{"compound": "NbRuFeIn", "space_group": "F-43m", "system": "+3% biaxial strain in the (001) plane", "method": "PBEsol+SOC", "calculated energy gap [eV]": 0.00}